Computed values

TiPd2CoSi4 (space group Pm) / OFR2 (remark: doubtful: it includes the strain energy of another functional's geometry) / energy of formation: -0.43 eV per atom
NaAlS2 (space group R-3m) / WC (remark: doubtful: it includes the strain energy of another functional's geometry) / energy of formation: -1.07 eV per atom